r2SCAN predicts that Al₃GaH₁₂ (No. 166) has an alloy formation enthalpy from the Fd-3m parent compounds AlH₃ and GaH₃ of 9.127 meV atom⁻¹.